DFT results

r2SCAN meta-GGA run on the (30-34)[1-210] symmetric tilt grain boundary in hcp Ti (remark: not checked against measurements; r2SCAN puts another bulk phase lower) finished: work of separation from the relaxed surface energies of the pristine crystal = 3.26 J m⁻²
r2SCAN meta-GGA run on Σ5 (310)[001] symmetric tilt grain boundary in diamond-cubic C (remark: not checked against measurements) finished: work of separation from the relaxed surface energies of the pristine crystal = 11.23 J m⁻², work of cohesion of the perfect crystal across the grain-boundary planes = 13.92 J m⁻²
r2SCAN meta-GGA run on Σ21 (111) twist grain boundary in fluorite CoSi2 (remark: not checked against measurements; may include another fault beside the boundary; a lower structure may exist) finished: work of separation from the relaxed surface energies of the pristine crystal = 2.26 J m⁻²
r2SCAN meta-GGA run on fcc Al Σ21(541)[-111] symmetric tilt GB (remark: not checked against measurements) finished: work of separation from the relaxed surface energies of the pristine crystal = 1.64 J m⁻², work of cohesion of the perfect crystal across the grain-boundary planes = 2.24 J m⁻²
r2SCAN meta-GGA run on the (20-25) twin boundary in WC-type WC (remark: not checked against measurements; a lower structure may exist) finished: work of separation from the relaxed surface energies of the pristine crystal = 6.85 J m⁻²
r2SCAN meta-GGA run on Σ51 (117)[1-10] symmetric tilt grain boundary in bcc W (remark: not checked against measurements) finished: work of separation from the relaxed surface energies of the pristine crystal = 5.66 J m⁻², work of cohesion of the perfect crystal across the grain-boundary planes = 8.36 J m⁻²
r2SCAN meta-GGA run on bcc Ta Σ3[1-10](552)/(112) ATGB (remark: not checked against measurements; may depend on the cell's size) finished: work of separation from the relaxed surface energies of the pristine crystal = 4.53 J m⁻²
r2SCAN meta-GGA run on Σ9 (114)[1-10] symmetric tilt grain boundary in rock-salt TaC (remark: not checked against measurements) finished: work of separation from the relaxed surface energies of the pristine crystal = 3.18 J m⁻², work of cohesion of the perfect crystal across the grain-boundary planes = 5.33 J m⁻²
r2SCAN meta-GGA run on Σ3 (110)/(114)[1-10] asymmetric tilt grain boundary in fcc Au (remark: not checked against measurements) finished: work of separation from the relaxed surface energies of the pristine crystal = 1.97 J m⁻², work of cohesion of the perfect crystal across the grain-boundary planes = 2.17 J m⁻²
r2SCAN meta-GGA run on fcc Ag Σ21(541)[-111] symmetric tilt GB (remark: not checked against measurements; may depend on the cell's size) finished: work of separation from the relaxed surface energies of the pristine crystal = 1.69 J m⁻²
r2SCAN meta-GGA run on Σ67 (337)[1-10] symmetric tilt grain boundary in rock-salt TiN (remark: not checked against measurements) finished: work of separation from the relaxed surface energies of the pristine crystal = 3.05 J m⁻², work of cohesion of the perfect crystal across the grain-boundary planes = 5.74 J m⁻²
r2SCAN meta-GGA run on the Σ13 (111) twist grain boundary in fcc Rh (remark: not checked against measurements) finished: work of separation from the relaxed surface energies of the pristine crystal = 3.83 J m⁻², work of cohesion of the perfect crystal across the grain-boundary planes = 4.51 J m⁻²
r2SCAN meta-GGA run on (-221) twin grain boundary in monoclinic HfO2 (remark: not checked against measurements; may depend on the cell's size) finished: work of separation from the relaxed surface energies of the pristine crystal = 2.81 J m⁻²
r2SCAN meta-GGA run on the Σ79 (10 7 3)[-111] symmetric tilt grain boundary in fcc Cu (remark: not checked against measurements) finished: work of separation from the relaxed surface energies of the pristine crystal = 2.78 J m⁻², work of cohesion of the perfect crystal across the grain-boundary planes = 3.76 J m⁻²
r2SCAN meta-GGA run on (11-28) twin boundary of WC-structured TaN (remark: not checked against measurements) finished: work of separation from the relaxed surface energies of the pristine crystal = 5.05 J m⁻², work of cohesion of the perfect crystal across the grain-boundary planes = 7.81 J m⁻²